First-principles data

crystal	space group	case	functional	electronic density of states near the Fermi level (within about 0.4 eV) [states/eV per atom]
TaPd₂	Immm	-	BLYP	0.585
PdNi2Si3	P4mm	Sn substituting for Si (site 1 of 6), 1 in 24	HSE06	0.236